Formula	System	Theory	Remark	Initial-state contribution to the O 1s binding energy shift from the average over O atoms in the defect-free film [eV]	Initial-state O 1s core-level binding energy shift relative to the same atom in the defect-free structure [eV]
amorphous InGaZnO4	O atom (bonded to 2 Ga and 1 Zn; 2.85 Å from the defect) at interstitial H (charge -1; as H on metal; nearest metals Ga at 1.9 Å, In at 1.9 Å, Ga at 3.2 Å, Ga at 3.2 Å and Ga at 3.4 Å)	r²SCAN	not checked against measurements; a learned potential made the glass; usually not the lowest form at this charge; includes a lasting rearrangement of the glass; without the cell's charged background, about 0.2 eV higher per unit of positive charge; with the core hole its sign may differ	0.43	0.13